Computed values

ordered ZrGe0.5Si1.5 (C2/m), (001) slab, 14.9 Å thin film
functional: GGA-PBE
nearest-neighbor distance averaged over all atoms: 2.574 Å
film thickness (nucleus to nucleus): 13.15 Å
minimum atomic pair distance r_min: 2.375 Å

CdZnSSe (P3m1)
functional: MACE-MPA-0 (machine-learned potential)
V/N: 25 A^3/atom

Sb2SSeTe (R3m)
functional: MACE-MPA-0+D3(BJ) (machine-learned potential)
c44: 26.49 GPa
VRH Poisson's ratio: 0.315

stishovite (SiO2) (P42/mnm), (100) surface, 6.3 Å film
functional: LAK
IP: 9.2 eV
experiment: SiO2 (amorphous): ionisation energy = 9.4 eV